DFT results

K8Na3Tl13 (space group R-3m), Sr substituting for K (12-fold site), 1 in 8
functional: optB88-vdW
DOS near EF (about ±0.4 eV): 0.336 states/eV per atom